Calculated properties

Task: estimate the DFT (r2SCAN) result for V_O near the interface of SiO<sub>2</sub> and Si<sub>3</sub>N<sub>4</sub>, with SiO<sub>2</sub> on top (interface 1, depth 5.1 Å into a-SiO<sub>2</sub>, 2 silicon neighbors) (remark: one site in one model; a metastable level in HSE06; includes a wider rearrangement of the stack; not converged with the cell's size; the same calculation in HSE06 missed its lab check).
Answer: E(+2/+1) − E<sub>V</sub>, with E<sub>V</sub> of amorphous Si<sub>3</sub>N<sub>4</sub> 0.31 eV